Simulation summary

[scalar-relativistic r2SCAN] an isolated pair of neutral Ni and Ba atoms, lowest electronic state found, spin-unrestricted: number of excess majority-spin electrons at a distance of 0.8 Å = 0.00, number of excess majority-spin electrons at a distance of 0.9 Å = 0.00, number of excess majority-spin electrons at a distance of 1 Å = 0.00, number of excess majority-spin electrons at a distance of 1.1 Å = 0.00, number of excess majority-spin electrons at a distance of 1.2 Å = 0.00, number of excess majority-spin electrons at a distance of 1.3 Å = 0.00
[r2SCAN+rVV10] clean TiN(100), bis(ethylcyclopentadienyl)ruthenium adsorbed on a full inhibitor layer of dichlorodimethylsilane (bound by SiMe2Cl2 → SiC2H6Cl* + Cl*; 1.7 per nm²), less one molecule per cell,, supercell area of 1.78 nm²: nearest-neighbour distance from the molecule's C to surface Ti = 2.89 Å, height of the precursor Ru atom above the topmost heavy atom of the undisturbed layer = 1.6 Å, net charge of the adsorbed molecule by Bader charge analysis = -0.02 e
[LAK on r2SCAN geometries] amorphous InGaZnO4 of low density (4.75 g/cm³), O atom (neighbours Ga at 1.82 Å (which has 4 O), Zn at 1.88 Å (3 O), In at 2.54 Å (4 O); 3.37 Å from the defect) at an O vacancy (charge 0; the missing O was bonded to 2 In and 1 Ga; nearest metals In at 1.5 Å, Ga at 1.9 Å, Zn at 3.0 Å, In at 3.1 Å and Ga at 3.4 Å) (remark: such values missed their lab check; a learned potential made the glass; includes a lasting rearrangement of the glass): ¹⁷O quadrupole coupling C_Q (eQV_zz/h) = -5.74 MHz, electric-field-gradient (EFG) asymmetry η = 0.72
[PBEsol] cubic Mo (molybdenum) (Im-3m, #229), exchange of a solute Zn atom with a neighboring Mo vacancy, jump vector (0.5, 0.5, 0.5) in fractional coordinates, jump length 2.73 Å (remark: not checked against measurements): energy barrier Eb = 0.44 eV
[rev-vdW-DF2//r2SCAN+rVV10] otherwise H-covered Ge(001)-2×1, reaction Cl* + H* → HCl(g) (recombinative desorption) at the two atoms of one dimer (Ge-Cl and Ge-H), 2.56 nm² cell (remark: r2SCAN+rVV10 missed its lab check on barriers; a lower path may exist; no saddle was found): activation energy Ea = 1.72 eV
[rev-vdW-DF2] formation of SiH3SiH2* and H* from Si2H6* on the Ni/Si-terminated NiSi(111) slab at an initial coverage of 2.6 Si* per nm², A = 1.16 nm² (remark: this method missed its lab check on clean surfaces' barriers): forward activation barrier from the adsorbed reactant = 0.24 eV, ETS − E(separately adsorbed products) = 1.02 eV, energy of the activated complex relative to the reactant in the gas phase = -0.15 eV
[rev-vdW-DF2//r2SCAN+rVV10] amorphous SiO2 with 4.1 OH per nm², dimethylbis(methylcyclopentadienyl)hafnium adsorbed on a full inhibitor layer of bis(dimethylamino)dimethylsilane (bound by SiMe2(NMe2)2 + H* → SiC4H12N* + C2H7N; 2.1 per nm²), less one molecule per cell,, 1.45 nm² cell (remark: not checked against measurements; one patch of a glass that a learned potential made; the reference layer relaxed to a lower form; the slab has a lower form): energy of molecular adsorption, with negative values meaning bound = -0.80 eV
[PBEsol on HSE06 geometries] Si (elemental silicon), substitutional Mn, charge 0, spin 3/2, about C3v symmetry, nucleus: Si with 4 Si at 2.35 to 2.37 Å, 3.84 Å from the atom with the most spin, mean of 6 alike (remark: may be spin-contaminated): Voronoi atomic spin population ρ = -0.008 electrons